BiSbSe3, 2D sheet, untwisted bilayer, Se over a subsurface Se site of the other layer
functional: r2SCAN+D3(BJ)
cell parameter a: 4.077 Å
nearest-neighbor distance averaged over all atoms: 2.855 Å
out-of-plane distance between the outermost atoms: 16.64 Å
centre-to-centre interlayer spacing: 9.717 Å

SSeTi, 2D sheet, bilayer, parallel stacking, Se over Ti
functional: PBE+D3(BJ)
cell parameter a: 3.419 Å
nearest-neighbor distance averaged over all atoms: 2.454 Å
out-of-plane distance between the outermost atoms: 9.006 Å
centre-to-centre interlayer spacing: 6.005 Å